DFT results

Compound	System	Method	Remark	van der Waals surface coverage	Largest pinhole diameter [Å]	Mean top-atom height of the adsorbed molecules above the surface [Å]
clean TiN(100)	inhibitor layer of p-toluidine (bound by toluidine → C7H8N* + ½ H2), 1.78 nm² cell, 0.6 molecules per nm²	r²SCAN+rVV10	-	0.25	10.6	4.2
clean c-TaN(100), distorted	inhibitor layer of acetic acid (bound by AcOH → C2H3O2* + ½ H2), 1.54 nm² cell, 0.6 molecules per nm²	r²SCAN+rVV10	its electronic state is in doubt; r2SCAN+rVV10's magnetism here may be an artefact	0.10	13.0	4.0
clean iridium (111) surface	inhibitor layer of butanethiol (bound by BuSH → C4H9S* + ½ H2), 1.59 nm² cell, 0.6 molecules per nm²	r²SCAN+rVV10	-	0.19	9.2	4.8